crystal  space group  case  theory  surface energy γ [J/m^2]
C6Te2F12  No. 14  (100) surface plane  DFT-r2SCAN  0.03
V2InN  P63/mmc  (20-21) surface  DFT-r2SCAN  1.56